DFT results

Q: What does HSE06 ΔSCF on r2SCAN+rVV10 geometries give for an O atom (bonded to C and Si, and to Hf of the surface) of intact adsorbed SiMe3(OMe) on clean monoclinic HfO2(-111) surface (adsorbate coverage of 0.76 per nm²) (remark: not checked against measurements)?
A: The core-level O 1s binding-energy shift (relative to O bonded to C and Si in gaseous SiMe3(OMe)) is 0.72 eV.